## orthorhombic ordered Ga0.75Al0.25P in No. 24, Pb_Al defect, 1 in 4
r²SCAN results
substitution energy: 2.87 eV

## monoclinic Cu2Co3 in No. 8, Au_Cu defect (next to 10 Co and 2 Cu), 1 in 12
GGA-PBEsol results
substitution energy: 0.42 eV

## Nb3Au in Pm-3n, Mo substituting for Au, 1 in 8
GAM results
remark: doubtful: it includes the strain energy of another functional's geometry
substitution energy: -0.76 eV

## rhombohedral PbCr2Tl2O8 in No. 166, Ge_Cr defect, 1 in 4
GGA-PBEsol results
substitution energy: 4.50 eV

## orthorhombic Ba2Se3 in No. 36, Cs_Ba defect, 1 in 12
r²SCAN+D3(BJ) results
substitution energy: 2.83 eV

## rhombohedral Mg17Ba2 in No. 166, Sr_Ba defect, 1 in 4
AM05 results
remark: doubtful: it includes the strain energy of another functional's geometry
substitution energy: 0.22 eV

## SrScAg2 in P4/mmm, Au substituting for Ag, 1 in 16
MACE-MPA-0 (machine-learned potential) results
substitution energy: -1.05 eV

## orthorhombic CuPtLa2Mg4 in No. 38, Co_Cu defect, 1 in 4
optB88-vdW results
remark: doubtful: it includes the strain energy of another functional's geometry
substitution energy: 0.26 eV

## cubic perovskite MoBaO3 in No. 221, Cs_Ba defect, 1 in 8
r²SCAN+SOC results
remark: doubtful
substitution energy: 2.98 eV

## TaNb5C6 in P-3m1, Si substituting for C (site 3 of 3), 1 in 24
r²SCAN+SOC results
remark: doubtful: it includes the strain energy of another functional's geometry
substitution energy: 3.27 eV

## triclinic ordered Sn0.2Ge0.4Si0.4 in No. 2, Pb_Sn defect, 1 in 6
PET-MAD-S 1.6 (machine-learned potential) results
substitution energy: 0.55 eV

## orthorhombic Sc2SiS in No. 63, As_Si defect, 1 in 8
SevenNet-0 (machine-learned potential) results
substitution energy: -0.54 eV